Relaxed structures from a DFT study of Hf(MeCp)(CH3) adsorbed on Si-terminated HfSi(210) (axes b < c < a)

They can include metastable forms and reference structures, such as a clean host or a free molecule. Learned potentials proposed many of the starting structures, and made any amorphous part.

A slab (C7H10Hf25Si24), relaxed in rev-vdW-DF2 with the first 20 atoms held:
66
Lattice="11.48 0 0 -4.7718 9.3161 0 0 0 25" pbc="T T F"
Si 0.788 1.233 6
Si 4.815 4.577 6
Si -1.598 5.891 6
Si 2.429 9.235 6
Hf 9.566 1.217 6.156
Hf 3.223 2.393 6.156
Hf 7.18 5.875 6.156
Hf 0.837 7.051 6.156
Hf 6.514 2.595 6.669
Hf 0.172 3.771 6.669
Hf 4.129 7.253 6.669
Hf -2.214 8.428 6.669
Si 4.923 0.411 6.825
Si 8.95 3.754 6.825
Si 2.537 5.069 6.825
Si 6.564 8.412 6.825
Si 2.329 3.303 8.543
Si 7.395 4.618 8.543
Si -0.057 7.961 8.543
Si 5.009 9.276 8.543
Hf 4.692 4.586 8.742
Hf 2.302 9.298 8.725
Hf 0.73 1.108 8.759
Hf -1.652 5.77 8.757
Hf 4.033 1.342 9.239
Hf 1.64 5.977 9.234
Hf 9.169 2.488 9.254
Si 0.066 3.757 9.349
Hf 6.803 7.142 9.255
Si 4.088 7.153 9.341
Si -2.313 8.424 9.344
Si 6.452 2.532 9.404
Si 2.525 7.963 11.025
Hf 2.227 3.342 11.19
Hf 7.362 4.551 11.202
Hf -0.152 8.008 11.197
Hf 4.924 9.18 11.218
Si -0.17 2.073 11.349
Si -2.529 6.746 11.338
Si 4.948 3.333 11.371
Hf 1.585 0.091 11.619
Hf -0.819 4.732 11.618
Hf 6.76 1.17 11.704
Hf 4.339 5.931 11.737
Si 3.954 1.217 12.03
Si 9.026 2.581 12.052
Si 1.565 5.878 12.117
Si 6.666 7.234 12.054
Hf 2.858 7.912 13.567
H 4.673 5.193 13.83
H 6.383 1.64 14.011
C 4.192 6.129 14.231
C 6.679 0.687 14.491
H -0.032 8.874 14.565
H 3.413 5.712 14.901
H 4.985 6.572 14.857
C 1.001 8.969 14.895
H 8.799 1.092 15.093
C 7.913 0.467 15.179
C 1.672 8.097 15.786
H 0.272 6.46 15.872
C 3 8.607 15.957
C 1.077 6.905 16.473
H 3.77 8.16 16.584
H 1.829 6.127 16.668
H 0.649 7.197 17.446

A slab (C7H10Hf25Si24), relaxed in rev-vdW-DF2 with the first 20 atoms held:
66
Lattice="11.48 0 0 -4.7718 9.3161 0 0 0 25" pbc="T T F"
Si 0.788 1.233 6
Si 4.815 4.577 6
Si -1.598 5.891 6
Si 2.429 9.235 6
Hf 9.566 1.217 6.156
Hf 3.223 2.393 6.156
Hf 7.18 5.875 6.156
Hf 0.837 7.051 6.156
Hf 6.514 2.595 6.669
Hf 0.172 3.771 6.669
Hf 4.129 7.253 6.669
Hf -2.214 8.428 6.669
Si 4.923 0.411 6.825
Si 8.95 3.754 6.825
Si 2.537 5.069 6.825
Si 6.564 8.412 6.825
Si 2.329 3.303 8.543
Si 7.395 4.618 8.543
Si -0.057 7.961 8.543
Si 5.009 9.276 8.543
Hf 4.692 4.585 8.742
Hf 2.301 9.297 8.729
Hf 0.73 1.109 8.758
Hf -1.652 5.77 8.757
Hf 4.033 1.343 9.236
Hf 9.169 2.487 9.248
Hf 1.64 5.977 9.235
Si 0.066 3.757 9.347
Hf 6.803 7.143 9.254
Si 4.086 7.153 9.342
Si -2.313 8.425 9.343
Si 6.453 2.529 9.407
Si 2.526 7.959 11.034
Hf 2.227 3.338 11.187
Hf 7.359 4.555 11.2
Hf -0.151 8.008 11.199
Hf 4.919 9.182 11.219
Si -0.171 2.073 11.347
Si -2.531 6.748 11.338
Si 4.949 3.335 11.372
Hf 1.584 0.093 11.617
Hf -0.823 4.732 11.614
Hf 6.76 1.17 11.713
Hf 4.339 5.931 11.736
Si 3.955 1.221 12.026
Si 9.019 2.587 12.035
Si 1.563 5.865 12.113
Si 6.664 7.238 12.052
Hf 2.814 7.869 13.586
H 4.711 5.207 13.826
H 6.575 1.663 14.144
C 4.205 6.129 14.229
H -0.059 9.027 14.421
C 6.736 0.667 14.595
H 9.46 1.575 14.599
C 0.946 9.005 14.835
H 3.436 5.694 14.9
H 4.988 6.589 14.857
C 7.892 0.303 15.367
C 9.151 1.093 15.538
C 1.482 8.011 15.684
H 9.976 0.456 15.889
H 0.962 7.12 16.029
C 2.818 8.394 16.016
H 9 1.89 16.285
H 3.495 7.85 16.672

A slab (C7H10Hf25Si24), relaxed in rev-vdW-DF2 with the first 20 atoms held:
66
Lattice="11.48 0 0 -4.7718 9.3161 0 0 0 25" pbc="T T F"
Si 0.788 1.233 6
Si 4.815 4.577 6
Si -1.598 5.891 6
Si 2.429 9.235 6
Hf 9.566 1.217 6.156
Hf 3.223 2.393 6.156
Hf 7.18 5.875 6.156
Hf 0.837 7.051 6.156
Hf 6.514 2.595 6.669
Hf 0.172 3.771 6.669
Hf 4.129 7.253 6.669
Hf -2.214 8.428 6.669
Si 4.923 0.411 6.825
Si 8.95 3.754 6.825
Si 2.537 5.069 6.825
Si 6.564 8.412 6.825
Si 2.329 3.303 8.543
Si 7.395 4.618 8.543
Si -0.057 7.961 8.543
Si 5.009 9.276 8.543
Hf 4.688 4.64 8.726
Hf 2.306 9.244 8.741
Hf 0.735 1.111 8.757
Hf -1.655 5.766 8.759
Hf 4.026 1.319 9.234
Hf 1.648 6 9.241
Si 6.474 2.495 9.342
Hf 9.189 2.484 9.256
Si 0.073 3.766 9.344
Hf 6.784 7.145 9.252
Si -2.319 8.415 9.349
Si 4.066 7.19 9.403
Si 4.912 3.305 11.028
Hf 2.234 3.35 11.197
Hf 7.311 4.522 11.219
Hf -0.158 7.999 11.189
Hf 4.978 9.21 11.202
Si -0.143 2.088 11.336
Si -2.554 6.731 11.349
Si 2.563 7.99 11.37
Hf 1.567 0.074 11.617
Hf -0.8 4.749 11.62
Hf 6.725 1.273 11.739
Hf 4.375 5.828 11.702
Si 1.571 5.873 12.036
Si 6.641 7.239 12.048
Si 3.953 1.218 12.114
Si 9.054 2.576 12.057
Hf 5.243 3.249 13.571
H 6.988 0.49 13.828
H 4.07 6.326 13.992
C 6.566 1.457 14.222
C 4.368 5.375 14.477
H 2.421 4.273 14.638
H 7.383 1.865 14.839
H 5.767 1.088 14.9
C 3.461 4.37 14.939
H 6.509 5.773 15.011
C 5.622 5.155 15.134
C 4.165 3.525 15.828
C 5.504 4.016 15.971
H 3.756 2.65 16.33
H 7.561 3.709 16.548
C 6.546 3.496 16.912
H 6.458 2.411 17.063
H 6.441 3.977 17.898

A slab (C7H10Hf25Si24), relaxed in rev-vdW-DF2 with the first 20 atoms held:
66
Lattice="11.48 0 0 -4.7718 9.3161 0 0 0 25" pbc="T T F"
Si 0.788 1.233 6
Si 4.815 4.577 6
Si -1.598 5.891 6
Si 2.429 9.235 6
Hf 9.566 1.217 6.156
Hf 3.223 2.393 6.156
Hf 7.18 5.875 6.156
Hf 0.837 7.051 6.156
Hf 6.514 2.595 6.669
Hf 0.172 3.771 6.669
Hf 4.129 7.253 6.669
Hf -2.214 8.428 6.669
Si 4.923 0.411 6.825
Si 8.95 3.754 6.825
Si 2.537 5.069 6.825
Si 6.564 8.412 6.825
Si 2.329 3.303 8.543
Si 7.395 4.618 8.543
Si -0.057 7.961 8.543
Si 5.009 9.276 8.543
Hf 4.686 4.632 8.738
Hf 2.305 9.246 8.74
Hf 0.734 1.111 8.756
Hf -1.655 5.765 8.758
Hf 4.028 1.323 9.241
Hf 1.643 5.997 9.231
Hf 6.784 7.144 9.248
Si 6.467 2.499 9.345
Hf 9.188 2.486 9.251
Si 0.073 3.764 9.342
Si -2.319 8.415 9.345
Si 4.069 7.185 9.396
Si 4.917 3.309 11.079
Hf 2.239 3.347 11.203
Hf 7.31 4.521 11.229
Hf -0.16 7.989 11.184
Hf 4.976 9.208 11.191
Si -0.142 2.086 11.34
Si -2.557 6.727 11.346
Si 2.559 7.993 11.34
Hf 1.562 0.067 11.615
Hf -0.803 4.746 11.616
Hf 6.728 1.264 11.716
Hf 4.364 5.851 11.691
Si 9.053 2.574 12.043
Si 1.567 5.873 12.02
Si 6.641 7.236 12.04
Si 3.943 1.195 12.112
H 7.282 0.591 13.725
Hf 5.18 3.113 13.662
H 3.579 6.633 13.839
C 6.637 1.384 14.206
H 2.272 4.162 14.548
H 5.151 6.921 14.683
H 5.953 0.785 14.833
C 4.166 6.444 14.769
H 7.362 1.89 14.869
C 3.246 4.009 15.008
C 4.269 4.996 15.12
H 3.585 6.991 15.533
C 3.7 2.812 15.63
H 3.139 1.885 15.712
C 5.364 4.389 15.802
H 6.304 4.884 16.043
C 5.006 3.055 16.137
H 5.625 2.345 16.678

A slab (C7H10Hf25Si24), relaxed in rev-vdW-DF2 with the first 20 atoms held:
66
Lattice="11.48 0 0 -4.7718 9.3161 0 0 0 25" pbc="T T F"
Si 0.788 1.233 6
Si 4.815 4.577 6
Si -1.598 5.891 6
Si 2.429 9.235 6
Hf 9.566 1.217 6.156
Hf 3.223 2.393 6.156
Hf 7.18 5.875 6.156
Hf 0.837 7.051 6.156
Hf 6.514 2.595 6.669
Hf 0.172 3.771 6.669
Hf 4.129 7.253 6.669
Hf -2.214 8.428 6.669
Si 4.923 0.411 6.825
Si 8.95 3.754 6.825
Si 2.537 5.069 6.825
Si 6.564 8.412 6.825
Si 2.329 3.303 8.543
Si 7.395 4.618 8.543
Si -0.057 7.961 8.543
Si 5.009 9.276 8.543
Hf -1.629 5.753 8.721
Hf 0.727 1.118 8.758
Hf 4.685 4.609 8.755
Hf 2.295 9.267 8.754
Hf 4.036 1.35 9.248
Hf 9.18 2.486 9.229
Hf 1.64 5.991 9.249
Si 6.453 2.524 9.345
Hf 6.783 7.156 9.257
Si -2.316 8.448 9.333
Si 0.079 3.76 9.391
Si 4.061 7.177 9.358
Si -2.561 6.708 11.048
Hf 2.245 3.343 11.19
Hf 7.375 4.511 11.197
Hf -0.193 7.978 11.228
Hf 4.985 9.171 11.195
Si -0.153 2.085 11.327
Si 4.953 3.331 11.347
Si 2.548 7.976 11.346
Hf 6.725 1.238 11.613
Hf 4.342 5.903 11.626
Hf 1.596 0.06 11.664
Hf -0.847 4.795 11.739
Si 9.022 2.49 12.007
Si 3.999 1.208 12.053
Si 1.625 5.841 12.053
Si 6.694 7.171 12.16
H -0.683 3.99 13.747
Hf -2.362 6.878 13.662
H 1.529 1.264 13.802
H -0.067 0.502 14.193
C -1.223 4.882 14.177
C 0.936 0.728 14.582
H -2.028 4.388 14.754
H -0.487 5.275 14.896
H 3.793 0.106 15.026
C -3.137 8.829 15.092
C -1.734 8.688 15.299
H 0.819 1.489 15.373
H 6.651 7.449 15.583
C -3.759 7.648 15.593
C -1.499 7.448 15.944
C -2.751 6.8 16.124
H -0.527 7.063 16.24
H -2.91 5.828 16.584
